We ran r2SCAN+rVV10 on NbTe$_{3}$Br$_{6}$ (P-1, #2) and found that its cell volume per atom is 31.9 Å³ per atom.